{"formula": "orthorhombic Ba₂LaSnS₅", "sg": "No. 36", "case": "mobile holes (h⁺)", "xc": "r2SCAN with spin–orbit coupling", "remark": "The undoped crystal's own electrons and holes change the coefficient by 10 μV/K or more up to 10²¹ per cm³ at 300 K, up to 10²¹ at 600 K and up to 10²¹ at 900 K, and the second set's often at heavier doping and lower temperature too. Those values, of which some even have their sign reversed, hang on the overlap, and on giving electrons and holes the same relaxation time. r2SCAN can close a real gap. HSE06 gives these bands no gap", "Seebeck coefficient at 900 K and a carrier concentration of 1e+19 cm⁻³ [uV/K]": 6}
{"formula": "D024 TiPt₃", "case": "conduction-band electrons", "xc": "r2SCAN with spin–orbit coupling", "remark": "The undoped crystal's own electrons and holes change the coefficient by 10 μV/K or more up to 10²¹ per cm³ at 300 K, up to 10²¹ at 600 K and up to 10²¹ at 900 K, and the second set's often at heavier doping and lower temperature too. Those values, of which some even have their sign reversed, hang on the overlap, and on giving electrons and holes the same relaxation time", "Seebeck coefficient at 900 K and a carrier concentration of 1e+21 cm⁻³ [uV/K]": 8}
{"formula": "tetragonal BaCu₂O₄", "sg": "No. 88", "case": "mobile holes (h⁺)", "xc": "HSE06 with spin–orbit coupling", "Seebeck coefficient at 900 K and a carrier concentration of 1e+18 cm⁻³ [uV/K]": 860, "Seebeck coefficient at 900 K and a carrier concentration of 1e+19 cm⁻³ [uV/K]": 661, "Seebeck coefficient at 900 K and a carrier concentration of 1e+20 cm⁻³ [uV/K]": 463, "Seebeck coefficient at 900 K and a carrier concentration of 1e+21 cm⁻³ [uV/K]": 266}
{"formula": "tetragonal AgCuHgSiS₄", "sg": "No. 82", "case": "mobile holes (h⁺)", "xc": "HSE06 with spin–orbit coupling", "Seebeck coefficient at 900 K and a carrier concentration of 1e+18 cm⁻³ [uV/K]": 810, "Seebeck coefficient at 900 K and a carrier concentration of 1e+19 cm⁻³ [uV/K]": 613, "Seebeck coefficient at 900 K and a carrier concentration of 1e+20 cm⁻³ [uV/K]": 415, "Seebeck coefficient at 900 K and a carrier concentration of 1e+21 cm⁻³ [uV/K]": 221}
{"formula": "SnS2", "sg": "Fd-3m", "case": "holes", "xc": "HSE06 with spin–orbit coupling", "Seebeck coefficient at 900 K and a carrier concentration of 1e+18 cm⁻³ [uV/K]": 854, "Seebeck coefficient at 900 K and a carrier concentration of 1e+19 cm⁻³ [uV/K]": 656, "Seebeck coefficient at 900 K and a carrier concentration of 1e+20 cm⁻³ [uV/K]": 457, "Seebeck coefficient at 900 K and a carrier concentration of 1e+21 cm⁻³ [uV/K]": 260}
{"formula": "orthorhombic NbNiB₂", "sg": "No. 62", "case": "conduction-band electrons", "xc": "r2SCAN with spin–orbit coupling", "remark": "The undoped crystal's own electrons and holes change the coefficient by 10 μV/K or more up to 10²¹ per cm³ at 300 K, up to 10²¹ at 600 K and up to 10²¹ at 900 K, and the second set's often at heavier doping and lower temperature too. Those values hang on the overlap, and on giving electrons and holes the same relaxation time. r2SCAN can close a real gap", "Seebeck coefficient at 900 K and a carrier concentration of 1e+18 cm⁻³ [uV/K]": -5, "Seebeck coefficient at 900 K and a carrier concentration of 1e+19 cm⁻³ [uV/K]": -5, "Seebeck coefficient at 900 K and a carrier concentration of 1e+20 cm⁻³ [uV/K]": -6, "Seebeck coefficient at 900 K and a carrier concentration of 1e+21 cm⁻³ [uV/K]": -9}
{"formula": "cubic Rb₂NiF₆", "sg": "No. 225", "case": "mobile holes (h⁺)", "xc": "HSE06 with spin–orbit coupling", "remark": "The holes are so heavy that they may hop rather than move in bands, which the calculation assumes", "Seebeck coefficient at 900 K and a carrier concentration of 1e+18 cm⁻³ [uV/K]": 956, "Seebeck coefficient at 900 K and a carrier concentration of 1e+19 cm⁻³ [uV/K]": 757, "Seebeck coefficient at 900 K and a carrier concentration of 1e+20 cm⁻³ [uV/K]": 559, "Seebeck coefficient at 900 K and a carrier concentration of 1e+21 cm⁻³ [uV/K]": 361}
{"formula": "CdO", "sg": "P3m1", "case": "holes", "xc": "HSE06 with spin–orbit coupling", "Seebeck coefficient at 900 K and a carrier concentration of 1e+18 cm⁻³ [uV/K]": 635, "Seebeck coefficient at 900 K and a carrier concentration of 1e+19 cm⁻³ [uV/K]": 586, "Seebeck coefficient at 900 K and a carrier concentration of 1e+20 cm⁻³ [uV/K]": 391, "Seebeck coefficient at 900 K and a carrier concentration of 1e+21 cm⁻³ [uV/K]": 207}
{"formula": "21H-SiC", "sg": "No. 156", "case": "mobile holes (h⁺)", "xc": "HSE06 with spin–orbit coupling", "Seebeck coefficient at 900 K and a carrier concentration of 1e+18 cm⁻³ [uV/K]": 752, "Seebeck coefficient at 900 K and a carrier concentration of 1e+19 cm⁻³ [uV/K]": 554, "Seebeck coefficient at 900 K and a carrier concentration of 1e+20 cm⁻³ [uV/K]": 357, "Seebeck coefficient at 900 K and a carrier concentration of 1e+21 cm⁻³ [uV/K]": 168}
{"formula": "orthorhombic FeAs₂", "sg": "No. 58", "case": "mobile holes (h⁺)", "xc": "HSE06 with spin–orbit coupling", "Seebeck coefficient at 900 K and a carrier concentration of 1e+21 cm⁻³ [uV/K]": 191}
{"formula": "orthorhombic Cu₂SiO₃", "sg": "No. 44", "case": "mobile holes (h⁺)", "xc": "HSE06 with spin–orbit coupling", "Seebeck coefficient at 900 K and a carrier concentration of 1e+18 cm⁻³ [uV/K]": 870, "Seebeck coefficient at 900 K and a carrier concentration of 1e+19 cm⁻³ [uV/K]": 672, "Seebeck coefficient at 900 K and a carrier concentration of 1e+20 cm⁻³ [uV/K]": 474, "Seebeck coefficient at 900 K and a carrier concentration of 1e+21 cm⁻³ [uV/K]": 277}
{"formula": "cubic Yb₄Mg₄Fe₃H₂₂", "sg": "No. 215", "case": "mobile holes (h⁺)", "xc": "HSE06 with spin–orbit coupling", "remark": "The holes are so heavy that they may hop rather than move in bands, which the calculation assumes", "Seebeck coefficient at 900 K and a carrier concentration of 1e+19 cm⁻³ [uV/K]": -802, "Seebeck coefficient at 900 K and a carrier concentration of 1e+20 cm⁻³ [uV/K]": 475}
{"formula": "hexagonal BaNbO₃", "sg": "No. 194", "case": "mobile holes (h⁺)", "xc": "r2SCAN with spin–orbit coupling", "remark": "The undoped crystal's own electrons and holes change the coefficient by 10 μV/K or more up to 10¹⁹ per cm³ at 300 K, up to 10²⁰ at 600 K and up to 10²⁰ at 900 K, and the second set's often at heavier doping and lower temperature too. Those values hang on the gap, and on giving electrons and holes the same relaxation time. r2SCAN usually makes a gap too narrow. HSE06 gives these bands a gap of 0.84 eV", "Seebeck coefficient at 900 K and a carrier concentration of 1e+18 cm⁻³ [uV/K]": 33, "Seebeck coefficient at 900 K and a carrier concentration of 1e+19 cm⁻³ [uV/K]": 39}
{"formula": "shimazakiite-4O (Ca₂B₂O₅)", "case": "mobile holes (h⁺)", "xc": "HSE06 with spin–orbit coupling", "remark": "The holes are so heavy that they may hop rather than move in bands, which the calculation assumes", "Seebeck coefficient at 900 K and a carrier concentration of 1e+18 cm⁻³ [uV/K]": 810, "Seebeck coefficient at 900 K and a carrier concentration of 1e+19 cm⁻³ [uV/K]": 611, "Seebeck coefficient at 900 K and a carrier concentration of 1e+20 cm⁻³ [uV/K]": 413, "Seebeck coefficient at 900 K and a carrier concentration of 1e+21 cm⁻³ [uV/K]": 215}
{"formula": "PtSi3As2", "sg": "P1", "case": "holes", "xc": "r2SCAN with spin–orbit coupling", "remark": "The undoped crystal's own electrons and holes change the coefficient by 10 μV/K or more up to 10¹⁸ per cm³ at 600 K and up to 10¹⁹ at 900 K, and the second set's often at heavier doping and lower temperature too. Those values, of which some even have their sign reversed, hang on the gap, and on giving electrons and holes the same relaxation time. r2SCAN usually makes a gap too narrow. HSE06 gives these bands a gap of 0.76 eV", "Seebeck coefficient at 900 K and a carrier concentration of 1e+18 cm⁻³ [uV/K]": -72}
{"formula": "rhombohedral NiO₂", "sg": "No. 166", "case": "mobile holes (h⁺)", "xc": "HSE06 with spin–orbit coupling", "Seebeck coefficient at 900 K and a carrier concentration of 1e+18 cm⁻³ [uV/K]": 842, "Seebeck coefficient at 900 K and a carrier concentration of 1e+19 cm⁻³ [uV/K]": 644, "Seebeck coefficient at 900 K and a carrier concentration of 1e+20 cm⁻³ [uV/K]": 445, "Seebeck coefficient at 900 K and a carrier concentration of 1e+21 cm⁻³ [uV/K]": 248}
{"formula": "ScSnSe3", "sg": "Cmc21", "case": "holes", "xc": "r2SCAN with spin–orbit coupling", "remark": "The undoped crystal's own electrons and holes change the coefficient by 10 μV/K or more up to 10²¹ per cm³ at 300 K, up to 10²¹ at 600 K and up to 10²¹ at 900 K, and the second set's often at heavier doping and lower temperature too. Those values, of which some even have their sign reversed, hang on the overlap, and on giving electrons and holes the same relaxation time. r2SCAN can close a real gap. HSE06 gives these bands no gap", "Seebeck coefficient at 900 K and a carrier concentration of 1e+21 cm⁻³ [uV/K]": -4}
{"formula": "monoclinic BaNi₂S₄", "sg": "No. 11", "case": "mobile holes (h⁺)", "xc": "HSE06 with spin–orbit coupling", "Seebeck coefficient at 900 K and a carrier concentration of 1e+18 cm⁻³ [uV/K]": 761, "Seebeck coefficient at 900 K and a carrier concentration of 1e+19 cm⁻³ [uV/K]": 562, "Seebeck coefficient at 900 K and a carrier concentration of 1e+20 cm⁻³ [uV/K]": 365, "Seebeck coefficient at 900 K and a carrier concentration of 1e+21 cm⁻³ [uV/K]": 177}
{"formula": "Li2B6O9F2", "sg": "Cc", "case": "electrons", "xc": "r2SCAN with spin–orbit coupling", "Seebeck coefficient at 900 K and a carrier concentration of 1e+21 cm⁻³ [uV/K]": -45}
{"formula": "tetragonal Sr₄BiAsO", "sg": "No. 107", "case": "conduction-band electrons", "xc": "HSE06 with spin–orbit coupling", "Seebeck coefficient at 900 K and a carrier concentration of 1e+18 cm⁻³ [uV/K]": -520, "Seebeck coefficient at 900 K and a carrier concentration of 1e+19 cm⁻³ [uV/K]": -327, "Seebeck coefficient at 900 K and a carrier concentration of 1e+20 cm⁻³ [uV/K]": -164}
{"formula": "monoclinic Sb₃O₄F", "sg": "No. 14", "case": "mobile holes (h⁺)", "xc": "HSE06 with spin–orbit coupling", "Seebeck coefficient at 900 K and a carrier concentration of 1e+18 cm⁻³ [uV/K]": 694, "Seebeck coefficient at 900 K and a carrier concentration of 1e+19 cm⁻³ [uV/K]": 496, "Seebeck coefficient at 900 K and a carrier concentration of 1e+20 cm⁻³ [uV/K]": 301, "Seebeck coefficient at 900 K and a carrier concentration of 1e+21 cm⁻³ [uV/K]": 131}
{"formula": "8H-ZnS", "case": "conduction-band electrons", "xc": "HSE06 with spin–orbit coupling", "Seebeck coefficient at 900 K and a carrier concentration of 1e+18 cm⁻³ [uV/K]": -433, "Seebeck coefficient at 900 K and a carrier concentration of 1e+19 cm⁻³ [uV/K]": -241, "Seebeck coefficient at 900 K and a carrier concentration of 1e+20 cm⁻³ [uV/K]": -87}
{"formula": "trigonal Pb₂Bi₂Se₅", "sg": "No. 164", "case": "mobile holes (h⁺)", "xc": "HSE06 with spin–orbit coupling", "Seebeck coefficient at 900 K and a carrier concentration of 1e+18 cm⁻³ [uV/K]": 67}
{"formula": "orthorhombic NaGaCl₄", "sg": "No. 19", "case": "conduction-band electrons", "xc": "r2SCAN with spin–orbit coupling", "Seebeck coefficient at 900 K and a carrier concentration of 1e+21 cm⁻³ [uV/K]": -51}
{"formula": "C7H7LaN2O8", "sg": "P-1", "case": "holes", "xc": "HSE06 with spin–orbit coupling", "remark": "The holes are so heavy that they may hop rather than move in bands, which the calculation assumes", "Seebeck coefficient at 900 K and a carrier concentration of 1e+18 cm⁻³ [uV/K]": 845, "Seebeck coefficient at 900 K and a carrier concentration of 1e+19 cm⁻³ [uV/K]": 646, "Seebeck coefficient at 900 K and a carrier concentration of 1e+20 cm⁻³ [uV/K]": 448, "Seebeck coefficient at 900 K and a carrier concentration of 1e+21 cm⁻³ [uV/K]": 253}
{"formula": "C4H5LiO2", "sg": "C2/c", "case": "holes", "xc": "r2SCAN with spin–orbit coupling", "Seebeck coefficient at 900 K and a carrier concentration of 1e+21 cm⁻³ [uV/K]": 153}
{"formula": "orthorhombic Sr₂Al₆O₁₁", "sg": "No. 58", "case": "mobile holes (h⁺)", "xc": "r2SCAN with spin–orbit coupling", "remark": "The holes are so heavy that they may hop rather than move in bands, which the calculation assumes", "Seebeck coefficient at 900 K and a carrier concentration of 1e+18 cm⁻³ [uV/K]": 739, "Seebeck coefficient at 900 K and a carrier concentration of 1e+19 cm⁻³ [uV/K]": 541, "Seebeck coefficient at 900 K and a carrier concentration of 1e+20 cm⁻³ [uV/K]": 342, "Seebeck coefficient at 900 K and a carrier concentration of 1e+21 cm⁻³ [uV/K]": 140}
{"formula": "tetragonal AlPSe₄", "sg": "No. 112", "case": "mobile holes (h⁺)", "xc": "HSE06 with spin–orbit coupling", "Seebeck coefficient at 900 K and a carrier concentration of 1e+18 cm⁻³ [uV/K]": 691, "Seebeck coefficient at 900 K and a carrier concentration of 1e+19 cm⁻³ [uV/K]": 493, "Seebeck coefficient at 900 K and a carrier concentration of 1e+20 cm⁻³ [uV/K]": 302, "Seebeck coefficient at 900 K and a carrier concentration of 1e+21 cm⁻³ [uV/K]": 143}
{"formula": "cubic Sc₃PbB", "sg": "No. 221", "case": "mobile holes (h⁺)", "xc": "HSE06 with spin–orbit coupling", "Seebeck coefficient at 900 K and a carrier concentration of 1e+18 cm⁻³ [uV/K]": 30, "Seebeck coefficient at 900 K and a carrier concentration of 1e+19 cm⁻³ [uV/K]": 31, "Seebeck coefficient at 900 K and a carrier concentration of 1e+20 cm⁻³ [uV/K]": 39, "Seebeck coefficient at 900 K and a carrier concentration of 1e+21 cm⁻³ [uV/K]": 79}
{"formula": "orthorhombic LiLaGe₂", "sg": "No. 62", "case": "conduction-band electrons", "xc": "HSE06 with spin–orbit coupling", "Seebeck coefficient at 900 K and a carrier concentration of 1e+20 cm⁻³ [uV/K]": -1}
{"formula": "tetragonal ZrSiTe", "sg": "No. 129", "case": "mobile holes (h⁺)", "xc": "HSE06 with spin–orbit coupling", "Seebeck coefficient at 900 K and a carrier concentration of 1e+18 cm⁻³ [uV/K]": -9, "Seebeck coefficient at 900 K and a carrier concentration of 1e+19 cm⁻³ [uV/K]": -9, "Seebeck coefficient at 900 K and a carrier concentration of 1e+20 cm⁻³ [uV/K]": -9, "Seebeck coefficient at 900 K and a carrier concentration of 1e+21 cm⁻³ [uV/K]": 2}
{"formula": "ZrTi2N4", "sg": "Cmcm", "case": "electrons", "xc": "r2SCAN with spin–orbit coupling", "remark": "The undoped crystal's own electrons and holes change the coefficient by 10 μV/K or more up to 10²⁰ per cm³ at 300 K, up to 10²¹ at 600 K and up to 10²¹ at 900 K, and the second set's often at heavier doping and lower temperature too. Those values, of which some even have their sign reversed, hang on the overlap, and on giving electrons and holes the same relaxation time. r2SCAN can close a real gap. HSE06 gives these bands no gap", "Seebeck coefficient at 900 K and a carrier concentration of 1e+18 cm⁻³ [uV/K]": 5}